crystal & system & method & remark & result \\
\hline
Si(001)-(2×1) slab with the remaining surface sites passivated by hydrogen & band of the umbrella of GeH3 bonded to Ge (2 modes per cell) at the reacting site after the step Ge2H6(g) → GeH3* + GeH3* (at neighbouring atoms of two dimers in one row (bare Ge and bare Ge)), cell area 2.4 nm² & r²SCAN+rVV10 & the product may have lower forms & intensity-weighted ⟨ν̃_harm⟩ 778 cm^-1; ω$_{harm}$ (D in place of H) 558 cm^-1 \\
a-SiO$_2$ with 4.1 surface OH sites per nm² & band of the O-H stretch of hydrogen-bonded OH bonded to Si (the 3rd highest in wavenumber of 3 such; one mode per cell) at the reacting site before the step O-H* + SiMe3Cl → O-SiMe3* + HCl, cell area 1.5 nm² & DFT (PBEsol) & such values missed their lab check in r2SCAN+rVV10; one small patch, and a learned potential made the glass & band position (harmonic approximation) 3268 cm^-1 \\
β-Si3N4(0001) with 6.0 NH2 and 6.0 NH per nm² & band of the bend of NH bonded to Mo and N (the lower in wavenumber of 2 such; one mode per cell) at the reacting site after the step N-MoF5* + N2H4 → N-MoF4(NHNH2)* + HF (earlier: MoF6 binds at N-H and loses F as HF; one surface proton had also moved), 1.5 nm² cell & rev-vdW-DF2 & such values missed their lab check in r2SCAN+rVV10; the product may have lower forms; less sure, as it couples to atoms that were held & band position (harmonic approximation) 667 cm^-1 \\
OH-terminated α-Al$_2$O$_3$(0001) with 15.3 bridging OH nm⁻² & band of the antisymmetric C-H stretch of CH3 bonded to Si (4 modes per cell) at the reacting site after the step O-H* + SiMe2(NMe2)2 → O-SiMe2(NMe2)* + HNMe2, cell area 1.4 nm² & rev-vdW-DF2 & such values missed their lab check in r2SCAN+rVV10; the product may have lower forms & intensity-weighted ⟨ν̃_harm⟩ 3001 cm^-1 \\